r2SCAN+rVV10 run on otherwise bare amorphous Al₂O₃ slab carrying 9.9 adsorbed HF per nm², 1.11 nm^2 surface supercell (remark: a rebuilt layer, which a real surface needn't reach; from a provisional projection; one patch of a glass that a learned potential made; the slab may be too thin) finished: mean H-O ICOHP (added H bonded to 1 O) = -9.29 eV, mean H-O bond order ICOBI (added H bonded to 1 O) = 0.76
transition-state theory on HSE06-D3(BJ)//r2SCAN+rVV10 run on amorphous SiO2 with 4.1 OH per nm², reaction [C2H2N3]* + Mo(CO)6 → [C2H2N3]Mo(CO)5* + CO at a full inhibitor layer of 1,2,4-triazole (bound by triazole + OH* → C2H2N3* + H2O; 3.4 per nm²), less one molecule per cell,, 1.45 nm² cell, gas at 10 Pa (remark: not checked against measurements; from a constrained structure, not a true saddle; one patch of a glass that a learned potential made; the slab has a lower form; with estimated vibrations) finished: Arrhenius activation energy of the reaction from the adsorbed state (250 °C) = 1.45 eV, log10 of the rate constant of the reaction from the adsorbed state in s⁻¹ (250 °C) = -1.9, log10 of the reverse rate constant in s⁻¹ (250 °C) = 3.2, log10 of the reaction probability per collision (250 °C) = -12.4
HSE06 on r2SCAN geometries run on a-InGaZnO₄ (cooling rate 270 K/ps), O atom (bonded to 2 In and 2 Zn; 3.59 Å from the defect) at an O vacancy holding one H (charge +1; as H on metal; the missing O was bonded to 1 In and 3 Zn; nearest metals Zn at 1.9 Å, Zn at 2.3 Å, In at 2.6 Å, Zn at 2.9 Å and Ga at 3.2 Å) (remark: such values missed their lab check; a learned potential made the glass; includes a lasting rearrangement of the glass) finished: quadrupole coupling C_Q of ¹⁷O = -2.07 MHz
r2SCAN run on single interstitial Mo atom in a-SiBCN:H with 8% H, charge 0 e, most stable site in each amorphous cell, cell-averaged (remark: not checked against measurements; the glass is a bond-switching model; the guest binds to a flaw of the glass in some cells; the glass settled further in some cells) finished: solution energy (against bulk Mo) = 0.45 eV, solution energy (against a free Mo atom) = -5.16 eV
r2SCAN run on amorphous oxide with a metal composition of In:Ga:Zn = 1:2:1, O atom (bonded to 1 In, 1 Ga and 2 Zn; 2.80 Å from the defect) at an O vacancy holding one H (charge -1; as H on metal; the missing O was bonded to 1 In, 1 Ga and 1 Zn; nearest metals In at 2.0 Å, Zn at 2.1 Å, Ga at 2.6 Å, Ga at 3.2 Å and Zn at 3.5 Å) (remark: not checked against measurements; a learned potential made the glass; metals trap two of the electrons, and in HSE06 such forms are almost never as stable as charge +1; includes a lasting rearrangement of the glass; without the cell's charged background, about 0.2 eV higher per unit of positive charge; with the core hole its sign may differ) finished: initial-state O 1s binding-energy shift (relative to its element's mean in the defect-free film) = -0.21 eV, initial-state O 1s binding-energy shift (relative to the same atom without the defect) = -0.01 eV
r2SCAN+rVV10 run on Ga-substituted BaTiO₃ perovskite (2 Ga replacing Ti, 1 O vacancy, 8-f.u. cell), most stable configuration found, fully relaxed, P4mm symmetry, pseudocubic a ≤ b ≤ c (remark: not checked against measurements; includes local shifts around the defects) finished: mean polar displacement of Ti along a = 0.000 Å, mean polar displacement of Ti along b = 0.000 Å, mean polar displacement of Ti along c = 0.158 Å
r2SCAN run on w-GaN:Lu with Lu at 8.33% of cation sites, (0001)-oriented film at -3% biaxial strain, single Ga₄₄Lu₄N₄₈ special quasirandom structure, monodomain (remark: the same calculation in r2SCAN+rVV10 missed its lab check) finished: piezoelectric constant d33,f of a clamped film (along its normal) = 1.09 pm/V
rev-vdW-DF2 run on SiH2N(C(CH3)(NCH3))(CH3) adsorbed on Si-terminated MnP-type RhSi(011) (axes b < a < c) finished: net Bader charge on the adsorbate = 0.10 e, work function change on adsorption (one adsorbate per 1.58 nm²) = -1.27 eV, highest harmonic wavenumber of the adsorbate = 3082 cm-1
DD-RSH-CAM run on cubic Y₂O₃, O-site H finished: distance from the H atom to its nearest neighbour, Y (charge +1) = 2.35 Å, displacement of the H atom from the lattice site (charge +1) = 0.05 Å, distance from the H atom to its nearest neighbour, Y (charge -1) = 2.29 Å, displacement of the H atom from the lattice site (charge -1) = 2.33 Å
ωB97M-V//ωB97X-D3(BJ) run on gas-phase dissociative ionization e⁻ + HfCp2H → HfCpH⁺ + Cp + 2 e⁻ (remark: not checked against measurements) finished: thermochemical threshold energy at 0 K = 11.10 eV
PBE0-D3(BJ)//ωB97X-D3(BJ) run on gaseous RuO2F, name: fluorodioxoruthenium (remark: not checked against measurements; the double hybrid and the other functionals disagree; a ground state's spin is unsure) finished: adiabatic ionization energy = 10.80 eV
r2SCAN+rVV10 run on polar Pca2₁ ZrO₂ containing Al on 6.25% of cation sites together with compensating O-site vacancies on 1.56% of O sites, uniform switching through the tetragonal structure, (001) film, ε_biax = -1%, one quasirandom Zr₃₀Al₂O₆₃ cell (remark: this method missed its lab check; real films switch at far lower fields) finished: intrinsic coercive field from the path's steepest slope (forward) = 10.2 MV/cm, intrinsic coercive field from the path's steepest slope (backward) = 5.9 MV/cm
r2SCAN+rVV10//rev-vdW-DF2 run on reaction H₂O* + Cl* → HCl* + OH* on the Rh(211) surface (remark: the same calculation in rev-vdW-DF2 missed its lab check; freeing the products takes more than this barrier; the slab's lower magnetic state isn't used; a reactant or product has no intact minimum) finished: activation barrier from the separately adsorbed reactants = 1.29 eV
ωB97M-V//ωB97X-D3(BJ) run on gas-phase dissociation Cl2⁺ → Cl⁺ + Cl, parent molecule: chlorine (remark: not checked against measurements) finished: dissociation energy at 0 K = 4.14 eV
LC-ωPBE-D3(BJ)/SMD//B3LYP-D4 with no outer waters run on aqueous conversion of [Co(HO2)3(H2O)3]⁻ (octahedral, quartet, ligand bound by 3 O, protonated at O ×3) to [Co(HO2)3(H2O)]⁻ (tetrahedral, quartet, ligand bound by 3 O, protonated at O ×3), balanced by liquid water; ligand, in any protonation state: peroxide (remark: not checked against measurements) finished: standard Gibbs energy change at 25 °C = -30.1 kJ/mol
r2SCAN run on Cu in Fm3̄m, cubic, lanthanum at a substitutional copper site at the extrinsic stacking fault on the (111) plane finished: Bader charge of La (on the site nearest the fault plane) = 1.09 e, distance from La to its nearest atom (on the site nearest the fault plane) = 2.684 Å, Bader charge of La (far from the fault) = 1.10 e, distance from La to its nearest atom (far from the fault) = 2.685 Å, relaxation volume (far from the fault) = 22.4 Å³